First-principles data

compound, method, remark, thermochemical onset at 0 K [eV]
gas-phase dissociative electron attachment e⁻ + SiMe2(NMe2)2 → SiMe(NMe2)2⁻ + CH3, B2GP-PLYP-D3(BJ)//ωB97X-D3(BJ), not checked against measurements, 2.99